Simulation summary

rutile-phase TiO<sub>2</sub> containing 2 Al in place of Ti and 1 vacant O site per 16 formula units (single SQS, relaxed to zero stress) was studied in r2SCAN+rVV10 (remark: not checked against measurements), where its energy relative to 0.875 rutile TiO2 + 0.063 corundum Al2O3 equals 109.5 meV per formula unit.